Calculated properties

A Co interstitial (Coᵢ) in alpha-alumina (R-3c, No. 167) (charge 0, spin 1/2, about C1 symmetry, nucleus: O with 4 Al at 1.89 to 2.00 Å, 2.37 Å from the atom with the most spin) was studied in DFT-HSE06 (remark: this charge is never the stable one), where its ¹⁷O A-tensor eigenvalue of smallest magnitude equals -21.1 MHz, its ¹⁷O A-tensor eigenvalue of intermediate magnitude equals -21.4 MHz, its ¹⁷O HFC principal value Aii (greatest in magnitude) equals -33.6 MHz and its A_iso^core(¹⁷O) equals 2.35 MHz.
Ru substituting for Ti (RuTi) in tetragonal strontium titanate (I4/mcm, No. 140) (charge +1, spin 3/2, about C1 symmetry, nucleus: O with 1 Ru at 1.94 Å, 1 Ti at 2.01 Å and 2 Sr at 2.67 to 2.74 Å, 1.94 Å from the atom with the most spin) was studied in DFT-HSE06 (remark: some of the distortion may be the host's own), where its ¹⁷O A-tensor eigenvalue of smallest magnitude equals 5.18 MHz, its ¹⁷O A-tensor eigenvalue of intermediate magnitude equals -6.20 MHz, its ¹⁷O HFC principal value Aii (greatest in magnitude) equals -6.48 MHz and its A_iso^core(¹⁷O) equals 5.29 MHz.
Within DFT-HSE06, Ru substituting for Zr (RuZr) in monoclinic zirconia (charge 0, spin 1, about C1 symmetry, nucleus: O with 3 Zr at 2.07 to 2.15 Å, 2.8 Å from the atom with the most spin) is found to have a ¹⁷O A-tensor eigenvalue of smallest magnitude of -3.37 MHz, a ¹⁷O A-tensor eigenvalue of intermediate magnitude of -3.44 MHz, a ¹⁷O HFC principal value Aii (greatest in magnitude) of -9.93 MHz and an A_iso^core(¹⁷O) of 1.44 MHz.
The vacancy-Sr pair (VO–SrHf) in baddeleyite-type hafnium oxide (charge +1, spin 1/2, on the O site with 3 Hf at a mean 2.08 Å, about C1 symmetry, nucleus: O with 3 Hf at 2.05 to 2.19 Å, 2.38 Å from the atom with the most spin) was studied in DFT-HSE06 (remark: this charge is never the stable one), where its ¹⁷O A-tensor eigenvalue of smallest magnitude equals -0.03 MHz, its ¹⁷O A-tensor eigenvalue of intermediate magnitude equals 0.84 MHz, its ¹⁷O HFC principal value Aii (greatest in magnitude) equals -114 MHz and its A_iso^core(¹⁷O) equals 32.6 MHz.
Within DFT-HSE06, the Al-Al pair (AlY–AlY) in cubic yttrium oxide (Ia-3, No. 206) (charge +1, spin 1/2, on the Y site with 6 O at a mean 2.28 Å and the Y site with 6 O at a mean 2.28 Å, about C1 symmetry, nucleus: O with 1 Al at 1.82 Å and 2 Y at 2.33 to 2.35 Å, 2.84 Å from the atom with the most spin) (remark: a lower, rearranged state exists) is found to have a ¹⁷O A-tensor eigenvalue of smallest magnitude of 0.75 MHz, a ¹⁷O A-tensor eigenvalue of intermediate magnitude of 0.92 MHz, a ¹⁷O HFC principal value Aii (greatest in magnitude) of -35.7 MHz and an A_iso^core(¹⁷O) of 10.3 MHz.
Tc substituting for Ge (TcGe) in rutile germanium dioxide (charge +2, spin 1/2, about D2h symmetry, nucleus: O with 1 Tc at 1.88 Å and 2 Ge at 1.96 Å, 1.88 Å from the atom with the most spin, mean of 2 alike) was studied in DFT-HSE06, where its ¹⁷O A-tensor eigenvalue of smallest magnitude equals 0.22 MHz, its ¹⁷O A-tensor eigenvalue of intermediate magnitude equals -0.28 MHz, its ¹⁷O HFC principal value Aii (greatest in magnitude) equals 5.39 MHz and its A_iso^core(¹⁷O) equals -2.61 MHz.
Al on Si's site next to interstitial K in alpha-quartz SiO2 (P3221) (charge +1, spin 1/2, about C1 symmetry, nucleus: O with 1 Si at 1.67 Å and 1 Al at 1.79 Å, with the most spin) was studied in DFT-HSE06 (remark: HSE06, which gave the structure, may spread the hole too far), where its ¹⁷O A-tensor eigenvalue of smallest magnitude equals 45.7 MHz, its ¹⁷O A-tensor eigenvalue of intermediate magnitude equals 46.0 MHz, its ¹⁷O HFC principal value Aii (greatest in magnitude) equals -231 MHz and its A_iso^core(¹⁷O) equals 77.4 MHz.
Within DFT-HSE06, the Ti-F pair (TiMg–FO) in MgO (magnesium oxide) (charge +1, spin 1, about C4v symmetry, nucleus: O with 6 Mg at 2.09 to 2.10 Å, 4.69 Å from the atom with the most spin, mean of 4 alike) is found to have a ¹⁷O A-tensor eigenvalue of smallest magnitude of -0.25 MHz, a ¹⁷O A-tensor eigenvalue of intermediate magnitude of -0.26 MHz, a ¹⁷O HFC principal value Aii (greatest in magnitude) of -0.66 MHz and an A_iso^core(¹⁷O) of 0.03 MHz.